Computed values

Compound, Space group, System, Functional, Lattice constant a [Å], Lattice constant c [Å], Shortest distance between the two Cd atoms [Å]
Ru2Co2Cu4Al7Cd, I4mm, close pair, DFT (r2SCAN), 5.939, 23.57, 2.888